Formula, Symmetry, Functional, Result, measured
Ti3ZnN, "Cmcm, no. 63", DFT-r2SCAN, elongation of the Wulff shape 1.04; ECS flatness 1.17; area fraction of the dominant facet family in the Wulff shape 30 %; area-weighted mean surface energy from the Wulff construction 2.166 J/m²; formation energy of a 5 nm nanoparticle -0.772 eV atom⁻¹; sphericity of the equilibrium crystal shape 0.94, -
Sc2GaS, P63/mmc, r2SCAN+rVV10, elongation of the Wulff shape 1.53; ECS flatness 1; area fraction of the dominant facet family in the Wulff shape 52 %; area-weighted mean surface energy from the Wulff construction 1.15 J/m²; formation energy of a 5 nm nanoparticle -1.174 eV atom⁻¹; sphericity of the equilibrium crystal shape 0.93, -
zircon GdVO4, -, DFT-r2SCAN, elongation of the Wulff shape 1.76; ECS flatness 1; area fraction of the dominant facet family in the Wulff shape 66 %; area-weighted mean surface energy from the Wulff construction 0.76 J/m²; formation energy of a 5 nm nanoparticle -3.158 eV atom⁻¹; sphericity of the equilibrium crystal shape 0.84, -
tetragonal BaC2, -, DFT-r2SCAN, elongation of the Wulff shape 1.11; ECS flatness 1; area fraction of the dominant facet family in the Wulff shape 69 %; area-weighted mean surface energy from the Wulff construction 0.36 J/m²; formation energy of a 5 nm nanoparticle -0.010 eV atom⁻¹, -
SrPdIn4, "Cmcm, no. 63", r2SCAN+rVV10, elongation of the Wulff shape 1; ECS flatness 1.017; area fraction of the dominant facet family in the Wulff shape 33 %; area-weighted mean surface energy from the Wulff construction 0.94 J/m²; formation energy of a 5 nm nanoparticle -0.381 eV atom⁻¹; sphericity of the equilibrium crystal shape 0.96, -
MoCrAl2B2, "Amm2, no. 38", DFT-r2SCAN, elongation of the Wulff shape 1.03; ECS flatness 1.26; area fraction of the dominant facet family in the Wulff shape 43 %; area-weighted mean surface energy from the Wulff construction 2.222 J/m²; formation energy of a 5 nm nanoparticle -0.182 eV atom⁻¹; sphericity of the equilibrium crystal shape 0.92, -
Ca2IrO4, P-62m, DFT-r2SCAN, elongation of the Wulff shape 1.35; ECS flatness 1; area fraction of the dominant facet family in the Wulff shape 55 %; area-weighted mean surface energy from the Wulff construction 1.18 J/m²; formation energy of a 5 nm nanoparticle -2.131 eV atom⁻¹; sphericity of the equilibrium crystal shape 0.93, -
Mg2Zr2Ag, "I4/mmm, no. 139", DFT-r2SCAN, elongation of the Wulff shape 1; ECS flatness 1.17; area fraction of the dominant facet family in the Wulff shape 34.5 %; area-weighted mean surface energy from the Wulff construction 1.33 J/m²; formation energy of a 5 nm nanoparticle 0.127 eV atom⁻¹; sphericity of the equilibrium crystal shape 0.95, -
orthorhombic CaVO3, "Pnma, no. 62", DFT-r2SCAN, elongation of the Wulff shape 1.02; ECS flatness 1.13; area fraction of the dominant facet family in the Wulff shape 30 %; area-weighted mean surface energy from the Wulff construction 1.09 J/m²; formation energy of a 5 nm nanoparticle -2.931 eV atom⁻¹, -
spinel Lu2MgS4, -, DFT-r2SCAN, elongation of the Wulff shape 1; ECS flatness 1; area-weighted mean surface energy from the Wulff construction 0.747 J/m²; formation energy of a 5 nm nanoparticle -2.008 eV atom⁻¹; sphericity of the equilibrium crystal shape 0.91, -
CaAuBi, "P6_3mc, no. 186", r2SCAN+rVV10, elongation of the Wulff shape 1; ECS flatness 1.133; area-weighted mean surface energy from the Wulff construction 0.77 J/m²; formation energy of a 5 nm nanoparticle -0.600 eV atom⁻¹; sphericity of the equilibrium crystal shape 0.95, -
B1 TaC, -, DFT-r2SCAN, elongation of the Wulff shape 1; ECS flatness 1; area fraction of the dominant facet family in the Wulff shape 100 %; area-weighted mean surface energy from the Wulff construction 1.68 J/m²; formation energy of a 5 nm nanoparticle -0.514 eV atom⁻¹, TaC (phase not stated): mean surface energy = 1.29 J/m² (1373 K)
Zr3SiO8, "I-42m, no. 121", DFT-r2SCAN, elongation of the Wulff shape 1; ECS flatness 1.09; area fraction of the dominant facet family in the Wulff shape 29 %; area-weighted mean surface energy from the Wulff construction 1.52 J/m²; formation energy of a 5 nm nanoparticle -3.407 eV atom⁻¹; sphericity of the equilibrium crystal shape 0.96, -
Sc2NiAl4Ge2, I4/mmm, r2SCAN+rVV10, elongation of the Wulff shape 1; ECS flatness 1.05; area-weighted mean surface energy from the Wulff construction 1.354 J/m²; formation energy of a 5 nm nanoparticle -0.448 eV atom⁻¹; sphericity of the equilibrium crystal shape 0.94, -
BaCa2Pd, "Cmcm, no. 63", r2SCAN+rVV10, elongation of the Wulff shape 1.23; ECS flatness 1.098; area fraction of the dominant facet family in the Wulff shape 22 %; area-weighted mean surface energy from the Wulff construction 0.55 J/m²; formation energy of a 5 nm nanoparticle -0.196 eV atom⁻¹; sphericity of the equilibrium crystal shape 0.95, -
Ba4Hf3O10, I4/mmm, r2SCAN+rVV10, elongation of the Wulff shape 1; ECS flatness 1.73; area fraction of the dominant facet family in the Wulff shape 48 %; area-weighted mean surface energy from the Wulff construction 1.07 J/m²; formation energy of a 5 nm nanoparticle -3.483 eV atom⁻¹; sphericity of the equilibrium crystal shape 0.827, -